First-principles data

With r2SCAN, we obtain for the complex formed by Ga-site Si and an In-site vacancy in InGaZnO4 (space group #10) (q = -2 defect on the In lattice site with d(In–O) = 2.15–2.21 Å (×6), Ga/Zn row-ordered model) (remark: such values missed their lab check) an initial-state O 1s binding-energy shift from the perfect crystal (one atom 1.1 Å from the defect's centre) of -0.91 eV, an initial-state O 1s binding-energy shift from the perfect crystal (one atom 1.9 Å from the defect's centre) of -0.17 eV, an initial-state O 1s binding-energy shift from the perfect crystal (one atom 2.7 Å from the defect's centre, the lower in value of 2 sorts there) of -1.64 eV, an initial-state O 1s binding-energy shift from the perfect crystal (one atom 2.7 Å from the defect's centre, the higher in value of 2 sorts there) of -1.38 eV, an initial-state O 1s binding-energy shift from the perfect crystal (one atom 2.9 Å from the defect's centre, the lower in value of 2 sorts there) of -0.22 eV and an initial-state O 1s binding-energy shift from the perfect crystal (one atom 2.9 Å from the defect's centre, the higher in value of 2 sorts there) of -0.02 eV.
With PBEsol, we obtain for antipolar orthorhombic (Pbca) HfO2 with Sn on 37.5% of the cation sites (stress-free, one quasi-random Hf20Sn12O64 cell) (remark: not checked against measurements; the monoclinic phase is strongly distorted) an energy relative to the monoclinic phase of 47.6 meV per formula unit.
Calculations on the Ge–Pt pair (neutral atoms, isolated) (lowest electronic state found, relative to the separated-atom limit) with scalar-relativistic ωB97M-V (remark: not checked against measurements) yield an interaction energy (0.8 Å apart) of 509.4 eV and an interaction energy (0.9 Å apart) of 312.1 eV.
Calculations on the Si vacancy defect on the FeB-type TiSi(010) surface terminated by both Si and Ti atoms (bulk-truncated surface) with r2SCAN (remark: not checked against measurements; uses lower magnetic states in which it wasn't relaxed; this ideal face wouldn't be stable in equilibrium) yield a Vineyard attempt frequency (across [001]) of 42 THz and a magnitude of the saddle's imaginary frequency (across [001]) of 2.3 THz.
With HISS, we obtain for Mg_Ga point defect close to the interface of amorphous HfO2 on amorphous InGa3Zn2O8 (at a depth of 2.9 Å in amorphous InGa3Zn2O8 from interface 1) (remark: one site in one model; the same calculation in HSE06 missed its lab check) a transition level above valence band of amorphous InGa3Zn2O8 (+1/0) of 2.10 eV and a transition level above valence band of amorphous InGa3Zn2O8 (0/-1) of 1.99 eV.
Calculations on bis(2,4-dimethylpentadienyl)ruthenium adsorbed on a-Ta2O5 with an OH site density of 4.7 sites/nm² (surface cell area 1.27 nm²) with transition-state theory on optB88-vdW//r²SCAN+rVV10 (remark: not checked against measurements; one patch of a glass that a learned potential made; the slab has a lower form) yield a Arrhenius activation energy of molecular desorption (250 °C) of 1.37 eV, a log10 of the rate constant of molecular desorption in s⁻¹ (150 °C) of 1.9, a log10 of the rate constant of molecular desorption in s⁻¹ (250 °C) of 5.1, a log10 of the rate constant of molecular desorption in s⁻¹ (350 °C) of 7.2 and a log10 of the rate constant of molecular desorption in s⁻¹ (450 °C) of 8.7.
Calculations on the reaction H(surface) + HF(g) → F(surface) + H2(g) on 4H-SiC(0001), with one H on each top Si atom, after replacing 9.2 H per nm² by F (0.98 nm² supercell) with r²SCAN+rVV10 (remark: this method missed its lab check on metals; a rebuilt layer, which a real surface needn't reach; on the hexagonally stacked one of this polytype's two terraces) yield a mean reaction energy (from zero up to this coverage) of -1.39 eV and a mean reaction energy (from 6.1 per nm² up to this coverage) of -1.40 eV.
Calculations on the gas-phase reaction GaF → Ga + F with a collision-limit estimate on ωB97M(2)//PBE0-D3(BJ) (remark: not checked against measurements) yield a log10 of an upper bound on the high-pressure rate constant in s⁻¹ (200 °C) of -48.9, a log10 of an upper bound on the high-pressure rate constant in s⁻¹ (300 °C) of -37.7 and a log10 of an upper bound on the high-pressure rate constant in s⁻¹ (400 °C) of -29.8.